With PET-MAD-S 1.6 (machine-learned potential), we obtain for C54 TiGe2 (Fddd) (+3% uniaxial strain along [010], other dimensions held) a strain energy of 7.287 meV atom⁻¹ and a uniaxial stress (+ tensile, − compressive) of 4.669 GPa.